Compound	System	Method	Remark	Shortest Sn-S distance (Sn with 5 neighbors) [Å]	Longest Sn-S distance (Sn with 5 neighbors) [Å]
single layer of SnS-type SnS	uniform polarization reversal at fixed lattice, at the transition state	r2SCAN+rVV10	not checked against measurements	2.54	3.23